Calculations on Ni3Pd3Pt2 (R3m) (pressure: 12 GPa) with PBEsol yield a net moment of 0.43 μB per atom.

With PBEsol, we obtain for Er6In2N (Fm-3m) (lattice fixed to that of La6In2N) a net moment of 1.66 μB per atom.

In the lab, Fe0.5Ni0.5 (alloy, Fm-3m) shows a saturation moment per atom of 1.56 μB (single crystal, 300 K, disordered, volume magnetization). With SCAN+rVV10, we obtain for L10 FeNi (P4/mmm) a net moment of 1.74 μB per atom.

With PBEsol, we obtain for Cu3MnNiPd4 (Fmm2) a net moment of 0.51 μB per atom.

Calculations on Ge2NpRu2 (I4/mmm) with HSE06 yield a net moment of 0.78 μB per atom.

With BEEF-vdW, we obtain for Ga3IrPt12 (P4/mmm) (remark: doubtful: a missing or small moment may come from starting with too little spin, or none) a net moment of 0.00 μB per atom.

With BLYP, we obtain for BrCl5Cs2KMo (I4mm) a net moment of 0.30 μB per atom.

Calculations on Al5FeMn4 (P4/mmm) with PBEsol yield a net moment of 0.86 μB per atom.

With sX-LDA, we obtain for BaCuFeLuO5 (P4mm) (remark: not the ground state; doubtful: the run may have ended in a false, metastable or unconverged electronic or spin state) a net moment of 0.56 μB per atom.

With r²SCAN, we obtain for Mn3Ir (Pm-3m) a net moment of 3.15 μB per atom.

Calculations on MnNi5 (P-62m) (-2.25% (0001) biaxial strain) with r²SCAN yield a net moment of 1.14 μB per atom.

With PBEsol, we obtain for CoPtRhTa (Pmmm) (+1% [001] uniaxial strain) a net moment of 0.17 μB per atom.

Calculations on Tl2LiMnH6 (P-3m1) with MS-B86bl yield a net moment of 0.20 μB per atom.

With HSE06, we obtain for TaCo4Au (F-43m) (remark: doubtful) a net moment of 1.15 μB per atom.

Calculations on Cs2H6MnNa (P-3m1) (-1.5% (0001) biaxial strain) with mBJ yield a net moment of 0.20 μB per atom.

Calculations on CrMn4Nb5 (P4/mmm) (-1.5% (001) biaxial strain) with PBEsol yield a net moment of 0.01 μB per atom.

With N12, we obtain for Co3RhNi2 (P3m1) a net moment of 1.08 μB per atom.

Calculations on InNi2Sm2 (Cmmm) with SOGGA11 yield a net moment of 2.25 μB per atom.

With HSE06, we obtain for HfMn2O9Pb3 (P-3m1) a net moment of 0.00 μB per atom.

With PBEsol+SOC, we obtain for MnTe (P42/mnm) (remark: not the ground state) a net moment of 2.45 μB per atom.

With PBEsol+U, we obtain for CuMnGaS3 (P1) (spins parallel) a net moment of 0.83 μB per atom.

With r²SCAN, we obtain for AlMn (Pm-3m) (+1.6% (001) biaxial strain) a net moment of 1.62 μB per atom.

With PBEsol, we obtain for AgCo9Cu2 (P-1) (-0.5% (001) biaxial strain) a net moment of 1.24 μB per atom.

With r²SCAN, we obtain for Cu2DySi2 (I4/mmm) a net moment of 0.96 μB per atom.

Calculations on Mn4PbSi3Sr2 (Amm2) (lattice fixed to that of Sr2Mn4Si3Ge) with BEEF-vdW yield a net moment of 0.76 μB per atom.

With r²SCAN, we obtain for AlNbNiTa (F-43m) (lattice fixed to that of TaMoNiAl) a net moment of 0.00 μB per atom.

With PBEsol+SOC, we obtain for FrMnBi (P4/nmm) a net moment of 0.00 μB per atom.

Calculations on As2PdU (P4/nmm) with PBEsol+SOC yield a net moment of 0.00 μB per atom.

With PBEsol, we obtain for CoPtAl2 (P21) (-0.75% uniaxial strain along [100]) a net moment of 0.14 μB per atom.

With LAK, we obtain for Ga2CrTeO8 (Cmmm) (-2.4% biaxial strain in the (001) plane) a net moment of 0.17 μB per atom.

Calculations on BaCuO2 (P4/nmm) with HSE06 yield a net moment of 0.25 μB per atom.

Calculations on Fe3V (Pm-3m) with MS-B86bl (remark: doubtful) yield a net moment of 0.71 μB per atom.